Calculated properties

Compound & Case & Method & C-In-N angle [degrees] & Cl-In-Cl angle [degrees] & Smallest Cl-In-N angle [degrees] & Largest Cl-In-N angle [degrees] \\
\hline
gaseous InCl2(dmp)⁻ & doublet, anion of: dichloro(3-dimethylaminopropyl)indium & ωB97X-D3(BJ) & 74 & 103 & 83 & 173 \\